HSE06-D3(BJ)//r²SCAN+rVV10 predicts that the reaction Si* + CF3COOH(g) → Si(CF3COO)* + H* (on O) at a top Si atom (originally bonded to 4 O) on amorphous SiO2 with 1.4 free OH per nm² (1.45 nm² cell) (remark: not checked against measurements; a state may be metastable; one patch of a glass that a learned potential made; the site is in a strained three-membered ring; the surface is metastable, as it has a lower form) has a reaction energy of the ligand uptake step of -1.83 eV.
optB86b-vdW on r²SCAN geometries gives Au in solid solution in MoN (Pnma) (chemical-potential range limited by precipitation of the pure elements or by vacancies forming spontaneously, without other compounds as competing phases) (remark: not checked against measurements; the perfect host can distort, which makes this less sure; this route is in doubt) a Q_int (equilibrium, Mo-rich, from the most stable site) of 7.45 eV and a Q_int (equilibrium, N-rich, from the most stable site) of 8.53 eV.
HSE06 ΔSCF on r²SCAN geometries gives the Cuᵢ–Ga_Al complex in sapphire (Al₂O₃) (charge +1, atom: Cu with 6 O at 2.05 to 2.07 Å and 2 Al at 2.18 to 2.20 Å, part of the defect) (remark: such values missed their lab check, which had only other elements) a Cu 2p core-level shift with respect to Cu_Al in the -2 charge state of 2.77 eV.
ωB97M-V//r²SCAN+rVV10 gives the etch reaction CaO(s) + 2 CH3OH(g) → Ca(OCH3)2(g) + H2O(g) of CaO(s) (Fm-3m) (remark: only r2SCAN+rVV10 has a lab check's verdict) a net reaction energy per atom removed of 2.80 eV.
r²SCAN+rVV10 predicts that the reaction Si(SiH3)4(g) → Si(SiH3)3* + SiH3* (dissociative adsorption) at neighbouring atoms of two dimers in one row (bare Si and bare Si) on otherwise H-terminated Si(001)-(2×1) (2.36 nm² supercell) has a Si-Si distance at the transition state (a bond that the reaction forms, shorter of two) of 2.54 Å, a Si-Si distance at the transition state (a bond that the reaction forms, longer of two) of 3.00 Å, a TS bond length of the Si–Si bond that is cleaved of 2.45 Å and a lower limit of the transition-state imaginary frequency of 295 cm-1.
r²SCAN ΔSCF on r²SCAN+rVV10 geometries predicts that a surface O atom (bonded to H and Hf, and to Ti of the adsorbate; 0.1 Å above the adsorbate-free surface's top heavy atom) beside intact adsorbed TiF4 on hydroxylated monoclinic HfO₂(1̄11) surface (2.3 terminal OH/nm², 2.3 bridging OH/nm²) (at a coverage of 0.76/nm²) (remark: its lab check passed, but had no case like this) has an O 1s binding energy (referenced to the vacuum level of the adsorbate-free surface, calibrated to one measured line) of 537.14 eV, an O 1s BE shift from the substrate signal of 1.94 eV, an initial-state component of the O 1s binding energy shift with respect to the substrate line of 0.81 eV and a screening component of the substrate-referenced oxygen 1s binding-energy shift of 1.13 eV.
HSE06 gives interstitial C close to the interfaces between SiO₂ and both polar basal faces of 4H-SiC (model 3) (amorphous SiO₂ on 4H-SiC(0001̄) (C face), interface no. 2, 5.0 Å from the interface into the SiO₂, coordinated by 1 O + 1 Si at q = +2 and by 1 O + 2 Si at q = -2) (remark: one site in one model; includes a wider rearrangement of the stack; not converged with the cell's size; this method missed its lab check; includes rebonding) a configuration-coordinate difference ΔQ between the +2 and 0 charge states of 7.4 amu^½ Å.
LDA on r²SCAN+rVV10 geometries gives a shorted VN/PbTiO₃/VN ferroelectric capacitor (tetragonal P4mm film, all layers (001)-oriented) (16 cation planes thick, ending in TiO2 below and PbO above, rock-salt VN strained to fit the film, abrupt single-domain model, at the top electrode) (remark: the same calculation in r2SCAN+rVV10 missed its lab check; the electrode is strained by up to 5.3%; sensitive to spin; carriers spilled into the film in r2SCAN+rVV10, so barriers and fields reflect a pinned band edge, not the interface; electrons in the film probably pin an interface's barrier; sensitive to the k-mesh; includes any change in the interface's bonding) a Φn(P away from electrode) − Φn(P toward electrode) of -0.05 eV.
r2SCAN gives a Sb_Zn center in cubic ZnTe (in the q = +1 charge state) an off-center displacement of Sb of 0.00 Å.
r²SCAN+rVV10 gives rock salt Al0.67Sc0.33N with P on 2.08% of the anion sites (0 GPa, Al₃₂Sc₁₆PN₄₇ quasirandom supercell, single configuration) (remark: this method missed its lab check) a ΔE relative to wurtzite of 150.5 meV per formula unit.
HSE06 predicts that Nb on Zr's site next to Si on Zr's site in monoclinic ZrO2 (P21/c) (in its lowest form at each charge) (remark: its two charges lie on unlike sites or axes; not checked against measurements) has a (0/−) level relative to the valence band maximum of 4.48 eV, a pressure coefficient of ε(0/-1) − EV of 17 meV/GPa and a linear pressure coefficient of E_CBM − ε(0/-1) of -21 meV/GPa.
r2SCAN predicts that an O atom (bonded to 2 In and 1 Ga; 3.79 Å from the defect) at an O vacancy (charge +2; the missing O was bonded to 3 In and 1 Ga; nearest metals Ga at 2.3 Å, In at 2.3 Å, In at 2.4 Å, In at 2.7 Å and Ga at 2.9 Å) in amorphous oxide of In and Ga in the atomic ratio 1:2 (remark: not checked against measurements; a learned potential made the glass; without the cell's charged background, about 0.2 eV higher per unit of positive charge; with the core hole its sign may differ) has an O 1s BE shift (initial state only) vs. mean O BE of the defect-free film of -0.85 eV and an initial-state O 1s core-level shift (CLS) from the same atom's binding energy in the pristine structure of -0.05 eV.
r2SCAN predicts that ZrC (Fm-3m) (in tension along [100], other stresses relaxed) has a bond distance r_Zr–C (bond with the largest elongation, ε_tensile = 0%) of 2.356 Å, a bond distance r_Zr–C (bond with the largest elongation, ε_tensile = 1%) of 2.380 Å, a bond distance r_Zr–C (bond with the largest elongation, ε_tensile = 2.5%) of 2.415 Å, a bond distance r_Zr–C (bond with the largest elongation, ε_tensile = 5%) of 2.474 Å and a bond distance r_Zr–C (bond with the largest elongation, ε_tensile = 7.5%) of 2.533 Å.
r2SCAN predicts that antimony diffusing by the vacancy mechanism in Ti₂CN (I4₁/amd) (atomically ordered alloy, impurity substituting for titanium and paired with a vacant titanium site) (remark: this method missed its lab check; diffusion in real samples may be far faster) has an equilibrium-vacancy diffusion activation energy with μ_Ti set to bulk Ti of 9.64 eV.
optB88-vdW//rev-vdW-DF2 gives the reaction SiH2I* → SiH2* + I* on Co/Si-terminated CoSi2(110) (remark: the same calculation in rev-vdW-DF2 missed its lab check) an energy barrier for the surface reaction from the adsorbed initial state of 0.08 eV.
r2SCAN predicts that argon at the Σ13 (431)[1̄11] symmetric tilt boundary of body-centered cubic Mo (areal solute density 1/1.01 nm⁻²) (remark: this method missed its lab check) has a solute segregation energy to the lowest-energy site from a substitutional site in bulk Mo (negative if bound) of -1.92 eV.
DD-PBE0 on HSE06 geometries predicts that a Zn_La center in hexagonal La₂O₃ (charge +2, spin 3/2, about C3v symmetry, nucleus: La with 7 O at 2.30 to 2.70 Å, 2.7 Å from the atom with the most spin, mean of 3 alike) (remark: a lower, rearranged state exists; the ground state is unsure; the isotropic part lacks core polarization) has a ¹³⁹La isotropic hyperfine coupling constant of -4.43 MHz and a ¹³⁹La dipolar hyperfine term A_dip (A∥ = A_iso + 2A_dip) of 9.51 MHz.
r²SCAN with half a core hole predicts that an O atom (of a hydroxyl; neighbours Zn at 1.99 Å (which has 4 O), In at 2.16 Å (6 O), Ga at 2.30 Å (5 O); H at 0.973 Å; 0.97 Å from the defect) at interstitial H (charge +1; as a hydroxyl; nearest metals Zn at 2.5 Å, In at 2.7 Å, Ga at 2.8 Å, Ga at 3.0 Å and In at 3.1 Å) in amorphous InGaZnO_x (In/Ga/Zn molar ratio 3/1/2) (remark: such values missed their lab check; a learned potential made the glass; the structure isn't a minimum in HSE06) has an O K-edge XAS onset shift vs. the same atom in the defect-free structure of 2.45 eV and an O K-edge absorption centroid shift relative to the same atom without the defect of 1.08 eV.
r2SCAN gives interstitial Ag at the S core of the 30° Shockley partial in ZnS (F-43m) (Burgers vector 1/6⟨112⟩, line along ⟨110⟩, glide plane (111), core structure: glide set, unreconstructed, one defect per 15.2 Å of line) (remark: this method missed its lab check in Si; includes the potential of a charged line, which depends on the cell) a defect–dislocation interaction energy at defect charge q = +1, with attraction counted as positive of 2.16 eV.
LAK with a full core hole on r²SCAN geometries predicts that an O atom (neighbours Ga at 1.80 Å (which has 4 O), Ga at 1.84 Å (4 O), Zn at 1.96 Å (4 O)) in amorphous oxide of Ga and Zn in the atomic ratio 1:1 (pristine, quenched model 5, 1 eV broadening, energies calibrated against the measured ZnO peak) (remark: not checked against measurements; a learned potential made the glass) has an O K-edge absorption cross section at the 1st of 2 peaks of 1.14 Mb and an absolute height of the 2nd of 2 peaks in the oxygen K-edge absorption spectrum of 0.70 Mb.
HSE06 predicts that the Si_N–Ge_Si complex in beta-Si₃N₄ (lowest-energy configuration for each charge state) (remark: not checked against measurements) has a lowest principal value of the elastic dipole tensor for q = -1, EF = E_VBM (positive = expansive) of 3.8 eV, a middle of the three eigenvalues of the elastic dipole P, charge state q = -1, Fermi level pinned at the VBM, P > 0 for expansion of 24.3 eV and a maximum eigenvalue of the elastic dipole tensor Pij for q = -1 and EF = E_VBM (positive = expansive) of 32.1 eV.
harmonic transition-state theory on rev-vdW-DF2 gives the reaction Al(Me-amd)Cl* → AlCl* + Me-amd* on Al-terminated Ni2Al3(10-11) (Me-amd: N,N'-dimethylacetamidinate) (remark: this method missed its lab check on barriers) a lg(k_fwd/s⁻¹) at 200 °C of 5.4, a lg(k_fwd/s⁻¹) at 300 °C of 6.9, a lg(k_fwd/s⁻¹) at 400 °C of 8.0 and a log10 of the reverse rate constant in s⁻¹ at 300 °C, per site at unit coverages of 6.0.
RPBE ΔSCF on r²SCAN+rVV10 geometries predicts that a surface Al atom (bonded to 9 Al, and to C of the adsorbate; 0.1 Å above the adsorbate-free surface's top heavy atom) beside reacted hexafluorobutadiene (split into 2 × F (on Al) and C4F4 (on Al)) on bare Al(111) (coverage 0.91 per nm²) (remark: its lab check passed, but had no case like this; other products may be lower) has an Al 2p3/2 BE (vs. EF, one-point calibration to experiment) of 72.79 eV and an Al 2p3/2 BE shift from the substrate signal of 0.15 eV.
r2SCAN predicts that an O atom (bonded to 2 In and 2 Ga; to 1 In and 2 Ga without the defect; 3.52 Å from the defect) at an O vacancy (charge 0; the missing O was bonded to 4 In; nearest metals In at 2.0 Å, In at 2.1 Å, In at 2.5 Å, In at 2.7 Å and Ga at 3.4 Å) in amorphous InGaZnO_x (In/Ga/Zn molar ratio 4/1/1) (remark: such values missed their lab check; a learned potential made the glass) has a ¹⁷O QCC (C_Q) of 4.46 MHz and a quadrupolar asymmetry parameter ηQ of 0.48.